First-principles data

At the ωB97X-D3(BJ) level, gaseous W(CO)4(thf)⁻ (doublet, anion of: tetracarbonyl(tetrahydrofuran)tungsten) shows a highest Hirshfeld spin population on one carbonyl ligand of 0.29 and a Hirshfeld spin population on the tetrahydrofuran ligand of 0.04.

According to ωB97X-D3(BJ), gaseous Cr(CO)4(OH2)⁻ (doublet, anion of: aquatetracarbonylchromium) has a highest Hirshfeld spin population on one carbonyl ligand of 0.23 and a Hirshfeld spin population on the aqua ligand of 0.03.

At the ωB97X-D3(BJ) level, gaseous W(CO)5(py)⁻ (doublet, anion of: pentacarbonyl(pyridine)tungsten) shows a highest Hirshfeld spin population on one carbonyl ligand of 0.02 and a Hirshfeld spin population on the pyridine ligand of 0.96.